First-principles data

We ran HSE on a (110)-oriented surface of MnP-type PdGe (film thickness 9.1 Å) and found that its density of states within about 0.2 eV of the Fermi level is 0.252 states/eV per atom.
We ran DFT-LDA on Hf3V3Ag4 [Amm2] (remark: doubtful: it includes the strain energy of another functional's geometry) and found that its energy of mixing from V3Ag2 and Hf3Ag2 in the I4/mmm structure is -11.51 meV/atom.
We ran HSE on the (010) surface of Nb11Mo [Cmmm] (20.8 Å film) and found that its theoretical band gap is 0.00 eV.
When Ge substituting for As in BaTiAs2O8 [C2/m] (1 in 8) is calculated with MACE-MPA-0 (machine-learned potential), the substitution energy is -0.30 eV.
When Mn-site Fe (Fe_Mn) in MnNi7 [Fm-3m, no. 225] (1 out of 4) is calculated with GGA-PBEsol, the substitution energy is 0.01 eV.
We ran MACE-MPA-0 (machine-learned potential) on Ti6CN2O3 [C2/m, no. 12] and found that its bulk modulus is 212 GPa.
We ran r2SCAN+rVV10 on a (100)-oriented surface of Rb2MgCl2I2 [I4/mmm, no. 139] (film thickness 7.6 Å) and found that its theoretical band gap is 3.78 eV.
We ran r2SCAN+SOC on the (100) surface of Ir8In [I4/mmm] (8.2 Å film) (remark: doubtful: it includes the strain energy of another functional's geometry) and found that its surface energy is 2.92 J/m².
We ran r2SCAN+SOC on Au-site Cu (Cu_Au) (site 1 of 3) in Pd2Au5Ag [Pbam, no. 55] (1 out of 20) and found that its density of states within about 0.4 eV of the Fermi level is 0.329 states/eV per atom.
We ran optPBE-vdW on a (101)-oriented surface of Ti2Ru3Ga [P4/mmm, no. 123] (film thickness 11.5 Å) and found that its work function is 3.89 eV.
When a neutral W vacancy (V_W) (next to 3 Ti and 11 W) in TiW6 [R-3m, no. 166] (supercell of 28 atoms) is calculated with r²SCAN (remark: doubtful: the result may have an error that comes from the set-up or the analysis), the mean outward shift of the defect site's first shell of neighbours is -0.021 Å.
We ran MS2 on BeCd3Te4 [I-42m, no. 121] and found that its volume is 30.9 Å³ per atom.
When Hf-site Ga (Ga_Hf) in HfSi2 [C2/c, no. 15] (1 out of 10) is calculated with r2SCAN+SOC (remark: doubtful: it includes the strain energy of another functional's geometry), the substitution energy is 4.34 eV.
We ran GGA-PBEsol on a (100)-oriented surface of Mg2CdZn2Se5 [I-4m2, no. 119] (film thickness 8.2 Å) and found that its surface energy is 0.42 J/m².
We ran WC on Cu-site Fe (Fe_Cu) in MoCuAl4 [P4/mmm, no. 123] (1 out of 4) (remark: doubtful: it includes the strain energy of another functional's geometry) and found that its substitution energy is 0.83 eV.
We ran HISS on the (100) surface of CdSn4Te5 [I4] (9.8 Å film) and found that its theoretical band gap is 0.50 eV.
We ran mTASK on a (010)-oriented surface of LuMoO4Cl [P-1, no. 2] (film thickness 11.9 Å) and found that its electron affinity is 4.55 eV.
Experimentally, KNa2Sb (cubic, AlCu2Mn type, Fm-3m) has a band gap of 1.0 eV (p-type). We ran HISS on a (110)-oriented surface of KNa2Sb [Fm-3m, no. 225] (film thickness 5.4 Å) and found that its theoretical band gap is 0.91 eV.
When a neutral Au-on-Sc antisite in BaScAuSe3 [P21/m] (24-atom cell) is calculated with r²SCAN, the mean outward shift of the defect site's first shell of neighbours is 0.015 Å and the largest shift of a host atom is 0.396 Å.
When Ag3SiTe4 [Pmn21] is calculated with GGA-PBEsol, the volume is 29.3 Å³ per atom.
When the (11-20) surface of BaVF6 [R-3m] (7.4 Å film) is calculated with HISS, the theoretical band gap is 4.79 eV.
When tetragonal SrNbO3 is calculated with r²SCAN, the lattice constant a is 5.683 Å, the lattice constant c is 8.109 Å, the density is 5.795 g/cm³, the mean distance to the nearest neighbour is 2.158 Å and the shortest distance between two atoms is 2.024 Å.
We ran OFR2 on Ru-site Ir (Ir_Ru) in TiRuNiAl [Pmmm, no. 47] (1 out of 8) and found that its density of states within about 0.4 eV of the Fermi level is 0.694 states/eV per atom.
We ran vdW-DF2 on the (110) surface of Fr2RbLuF6 [Fm-3m] (13.6 Å film) (remark: doubtful: it includes the strain energy of another functional's geometry) and found that its surface energy is 0.35 J/m².
When a (10-10)-oriented surface of Mn3Sn [P63/mmc, no. 194] (film thickness 4.6 Å) is calculated with DFT-LDA (remark: doubtful: the run may have ended in a false, metastable or unconverged electronic or spin state), the density of states within about 0.2 eV of the Fermi level is 2.204 states/eV per atom and the largest spin moment on one atom is 0.000 μB.
We ran HSE on a neutral Si vacancy (V_Si) (next to 6 Ni and 3 Ti) in TiNiSi [P-62m, no. 189] (supercell size: 27 atoms, reference: pure elements) (remark: doubtful: it includes the strain energy of another functional's geometry) and found that its formation energy is 2.81 eV.
When a neutral In interstitial in CuIn2Bi2 [C2/c] (30-atom cell) is calculated with r²SCAN, the largest shift of a host atom is 2.259 Å.
When TaCo2 [Fd-3m, no. 227] is calculated with GGA-PBEsol, the magnetic moment is 0.19 μB per atom.
We ran GGA-PBEsol on Pb4Cd2Sn2AsTe7 [Cm] (middle pair) and found that its interaction energy of the pair (negative for attraction) is 0.017 eV.
We ran r2SCAN+D3(BJ) on Se-site P (P_Se) (site 1 of 7) in W3ReSe7Te [Pm, no. 6] (x_P = 7.14%) and found that its lattice constant a is 5.732 Å, its lattice constant b is 3.338 Å, its lattice constant c is 13.17 Å, its mean distance from the doped site to its 3 nearest neighbours is 2.421 Å and its change in volume per atom is -0.542 %.
When Sc substituting for Zr (8-fold site) in Zr5Pb3 [P63/mcm] (1 in 20) is calculated with r²SCAN, the substitution energy is -0.19 eV.
We ran HSE on Ca4Pt3 [R-3m, no. 166] and found that its theoretical band gap is 0.00 eV.